1. La-Ni-Pb compound La<sub>12</sub>Ni<sub>6</sub>Pb (space group Im-3, No. 204): r2SCAN+rVV10 mass density 7.01 g/cm^3, energy relative to the most stable decomposition products -7 meV per atom, atomisation energy per atom 4.68 eV atom⁻¹, total DOS at the Fermi energy 1.09 per eV per atom
2. terbium gallium telluride (Tb<sub>3</sub>GaTe<sub>2</sub>) (space group C2/m, No. 12): r2SCAN+rVV10 V/N 28.2 Å³/atom
3. B2 TiZn (space group Pm-3m), (211) surface: r²SCAN E<sub>vac</sub> − E<sub>F</sub> 3.94 eV
4. lithium gold sulfide (LiAuS) (space group Fddd, No. 70): HSE06 computed bandgap energy 2.22 eV
5. nickel boride (Ni<sub>5</sub>B<sub>2</sub>) (space group C2/c, No. 15): r²SCAN formation enthalpy -0.26 eV atom⁻¹
6. Y<sub>4</sub>CSe<sub>3</sub> (space group I4/mmm, No. 139): r²SCAN net spin moment 0.00 μB/atom
7. lanthanum niobium oxide (LaNb<sub>3</sub>O<sub>9</sub>) (space group C2/m, No. 12), carriers: electrons: HSE06 effective mass m* of electrons along the axis of smallest mass from the HSE06 hybrid functional 0.38 mₑ, effective mass m* of electrons along the axis of largest mass from the HSE06 hybrid functional 3.62 mₑ, assured conduction-band density of states effective mass at the HSE06 level 0.76 mₑ, HSE06 Fermi surface complexity factor for electrons 1.6, assured N<sub>v</sub>*K* for electrons (HSE06) 1.6, min[E<sub>CB2</sub>(k) − E<sub>CB1</sub>(k)] for k near the CBM (HSE06) 0.04 eV
8. brannerite cadmium metavanadate: HSE06 computed lowest direct bandgap 3.75 eV, computed E<sub>gap</sub> with SO coupling 3.68 eV
9. Ca3Ag3SiP2 (space group P-62m): r²SCAN V/N 20.0 Å³/atom
10. Pb<sub>16</sub>Zn<sub>4</sub>HfTi<sub>3</sub>Nb<sub>8</sub>O<sub>48</sub> (space group Cm, No. 8): r²SCAN mass density 8.24 g/cm^3, energy relative to the most stable decomposition products 36 meV per atom, atomisation energy per atom 5.44 eV atom⁻¹
11. NiSeO4 (space group Cmcm), (112) surface: r2SCAN+U+rVV10 surface energy per unit area 0.79 J/m²
12. PtSn2 (space group Pnnm): r²SCAN computed bandgap energy 0.00 eV